According to HSE06, HgIn4Sb4S (#160) has a ΔEf of -0.2 eV atom⁻¹.
At the HSE06 level, Sc2N (P-3m1) shows a ΔEf of -1.3 eV atom⁻¹.